r2SCAN meta-GGA gives CoNiZnSn (space group F4̄3m) a mean Bader charge on cobalt atoms of -0.16 e, a mean Bader charge on nickel atoms of -0.37 e, a mean Bader charge on zinc atoms of 0.28 e and a mean Bader charge on tin atoms of 0.26 e.

r2SCAN+U gives Mn₂Cm₃Sb₃O₁₄ (space group R3̄m) a mean Bader charge on manganese atoms of 1.56 e, a ⟨q_Bader⟩(Cm) of 2.17 e, a mean Bader charge on antimony atoms of 3.08 e and a mean Bader charge on oxygen atoms of -1.35 e.

r2SCAN meta-GGA predicts that ordered Mg₀.₅Zn₂.₅Ag₂ (space group P4/mmm) has a mean Bader charge on magnesium atoms of 1.55 e, a mean Bader charge on silver atoms of -0.35 e and a mean Bader charge on zinc atoms of -0.03 e.

r2SCAN meta-GGA predicts that GaZr₆N₄ (space group Cmcm) has a mean Bader charge on gallium atoms of -1.78 e, a mean Bader charge on zirconium atoms of 1.60 e and a mean Bader charge on nitrogen atoms of -1.96 e.

r2SCAN meta-GGA gives Nb₃RhN (space group Cmcm) a mean Bader charge on niobium atoms of 1.14 e, a mean Bader charge on rhodium atoms of -1.61 e and a mean Bader charge on nitrogen atoms of -1.80 e.

r2SCAN+rVV10 gives Ge5AsTe4 (space group I4/mmm) a mean Bader charge on germanium atoms of 0.40 e, a mean Bader charge on arsenic atoms of -0.54 e and a mean Bader charge on tellurium atoms of -0.36 e.

r2SCAN+U gives TlMgUCl6 (space group P-31c) a mean Bader charge on thallium atoms of 0.81 e, a mean Bader charge on magnesium atoms of 1.74 e, a mean Bader charge on uranium atoms of 2.14 e and a mean Bader charge on chlorine atoms of -0.78 e.

r2SCAN meta-GGA predicts that La₃Mg₂Au₃Al (space group Amm2) has a mean Bader charge on lanthanum atoms of 1.42 e, a mean Bader charge on magnesium atoms of 1.31 e, a mean Bader charge on gold atoms of -2.43 e and a mean Bader charge on aluminum atoms of 0.41 e.

r2SCAN+rVV10 gives Ac₂RhCl (space group R3̄m) a mean Bader charge on actinium atoms of 1.52 e, a mean Bader charge on rhodium atoms of -2.11 e and a mean Bader charge on chlorine atoms of -0.92 e.

r2SCAN meta-GGA predicts that Mn₂ZnAl (space group P4/mmm) has a mean Bader charge on manganese atoms of -0.02 e, a mean Bader charge on zinc atoms of -0.52 e and a mean Bader charge on aluminum atoms of 0.56 e.

r2SCAN meta-GGA gives Ba4Cr2NbS9 (space group P321) a mean Bader charge on barium atoms of 1.50 e, a mean Bader charge on chromium atoms of 1.39 e, a mean Bader charge on niobium atoms of 1.84 e and a mean Bader charge on sulfur atoms of -1.18 e.

r2SCAN meta-GGA gives Y5AsSe4 (space group Immm) a mean Bader charge on yttrium atoms of 1.72 e, a mean Bader charge on arsenic atoms of -2.01 e and a mean Bader charge on selenium atoms of -1.64 e.

r2SCAN meta-GGA gives LaYMg₁₇ (space group R3m) a mean Bader charge on lanthanum atoms of 1.12 e and a mean Bader charge on yttrium atoms of 1.32 e.

r2SCAN+rVV10 predicts that Zn4MnTe5 (space group P3m1) has a mean Bader charge on zinc atoms of 0.60 e, a mean Bader charge on manganese atoms of 0.96 e and a mean Bader charge on tellurium atoms of -0.67 e.

r2SCAN meta-GGA gives Cs₃Rb₂KF₆ (space group C2/m) a mean Bader charge on cesium atoms of 0.89 e, a mean Bader charge on rubidium atoms of 0.88 e, a mean Bader charge on potassium atoms of 0.88 e and a mean Bader charge on fluorine atoms of -0.89 e.

r2SCAN meta-GGA gives CaPdAl₃ (space group I4mm) a mean Bader charge on calcium atoms of 1.39 e, a mean Bader charge on palladium atoms of -2.80 e and a mean Bader charge on aluminum atoms of 0.47 e.